DFT results

1. cubic MgEu (Pm-3m, No. 221): r2SCAN maximum local moment m_max 7.05 μB, magnetization 0.00 T, abs((N_↑ − N_↓)/(N_↑ + N_↓)) at EF 0.0 %, ferromagnetic stabilization energy relative to the lowest competing magnetic order -81 meV per magnetic atom
2. rhombohedral Na2MnC2O6 (R-3, No. 148): r2SCAN+U maximum local moment m_max 4.28 μB, magnetization 0.00 T, ferromagnetic stabilization energy relative to the lowest competing magnetic order -6 meV per magnetic atom